Simulation summary

Compound, System, Theory, Remark, Segregation energy from an interstitial site in bulk Ir (negative if bound) (most stable site) [eV]
fcc Ir Σ3(112)[1-10] symmetrical tilt grain boundary with C solute, area per solute atom of 0.72 nm², DFT-PBEsol, the same calculation in r2SCAN missed its lab check, -1.12